{"compound": "Si(100)-(2×1), with one H on each dimer atom", "system": "surface Si atom (bonded to H and 2 Si, and to Sn of the adsorbate; 0.1 Å above the adsorbate-free surface's top heavy atom) beside reacted Sn(NMe2)4 (split into C6H18N3Sn (on Si) and C2H6N (on Si)), coverage 0.85 per nm²", "method": "r²SCAN+rVV10", "remark": "other products may be lower", "bond length Si-H [Å]": 1.50, "bond length Si-Si [Å]": 2.36, "bond length Si-Sn (to the adsorbate) [Å]": 2.62}